A recoiling W atom in WS2 (2H polytype, bonded to 6 S, 150-atom cell at 0 K, at r2SCAN+rVV10's lattice, kicked about 3° off the line of one of its bonds, towards that neighbour, 3° from pointing at a bonded neighbour, 130° from the c axis, on a line that passes 0.1 Å from the S atom 2.4 Å ahead) was studied in r2SCAN molecular dynamics (remark: not checked against measurements; from the kinematics of one head-on collision with a free atom), where its minimum incident H ion energy to transfer the threshold displacement energy (any surviving defect) equals 1200 eV, its minimum incident He ion energy to transfer the threshold displacement energy (any surviving defect) equals 312 eV, its minimum incident B ion energy to transfer the threshold displacement energy (any surviving defect) equals 124 eV, its minimum incident F ion energy to transfer the threshold displacement energy (any surviving defect) equals 76.6 eV, its minimum incident Ar ion energy to transfer the threshold displacement energy (any surviving defect) equals 44.3 eV and its minimum incident As ion energy to transfer the threshold displacement energy (any surviving defect) equals 31.6 eV.
Within r2SCAN molecular dynamics, a primary Al recoil in aluminum fluoride (AlF₃) (α-AlF3 structure, bonded to 6 F, 176-atom cell at 0 K, kicked along [1 -0.81 -0.19 0.09], 38° from pointing at a bonded neighbour, on a line that passes 1.0 Å from the F atom 3.4 Å ahead) (remark: not checked against measurements; from the kinematics of one head-on collision with a free atom) is found to have a minimum incident H ion energy to transfer the threshold displacement energy (any surviving defect) of 295 eV, a minimum incident He ion energy to transfer the threshold displacement energy (any surviving defect) of 91.1 eV, a minimum incident B ion energy to transfer the threshold displacement energy (any surviving defect) of 50.2 eV, a minimum incident F ion energy to transfer the threshold displacement energy (any surviving defect) of 42.3 eV, a minimum incident Ar ion energy to transfer the threshold displacement energy (any surviving defect) of 42.6 eV and a minimum incident As ion energy to transfer the threshold displacement energy (any surviving defect) of 52.7 eV.